Simulation summary

bare Pt(111) following hydrogen adsorption, 30.0 × 10¹⁴ cm⁻² H added, 0.80 nm² surface cell; r²SCAN+rVV10 (remark: a rebuilt layer, which a real surface needn't reach; from a provisional projection; r2SCAN+rVV10's magnetism here may be an artefact); average ICOHP of the intact Pt–Pt back bonds before surface modification, for a lifted surface Pt that binds 6 added H -1.17 eV; average back-bond ICOHP after modification (intact bonds to Pt only, lifted surface Pt coordinated to 6 added H) -0.69 eV